Computed values

Formula	Space group	Functional	Computed bandgap [eV]
TiSnO4	I41md	hybrid DFT (HSE06)	3.46